compound  symmetry  system  method  remark  result
Al2PtRu  No. 123  -  RPA@r2SCAN  -  ΔE_mix vs. Pm-3m RuAl and Pm-3m PtAl -173.8 meV/atom
RhNbGe  No. 216  -  DFT (LDA)  without LO-TO splitting  highest Γ-point phonon frequency 251 cm^-1
C3S2  Cmce  at 2 GPa  HSE06+D3  -  calculated minimum direct band gap 2.288 eV
AuZr2Y  No. 99  -  DFT (r2SCAN)  -  ρλ figure of merit for basal-plane transport 12.58 10⁻¹⁶ Ω m²; ρ0 × λ (∥ c) 31.82 10⁻¹⁶ Ω m²
PtCu2  No. 227  -  DFT (LDA)  -  formation energy per atom -0.03 eV/atom
NbW3  No. 223  -  hybrid DFT (HSE06)  doubtful  density of states within about 0.2 eV of the Fermi energy 0.610 states/eV per atom
D019 Ir3Mo  -  biaxial ε∥ = +0.75%, (0001) plane  TPSS  -  density of states within about 0.2 eV of the Fermi energy 0.610 states/eV per atom
Al2W3  No. 127  -  r2SCAN+rVV10  -  density of states within about 0.2 eV of the Fermi energy 0.615 states/eV per atom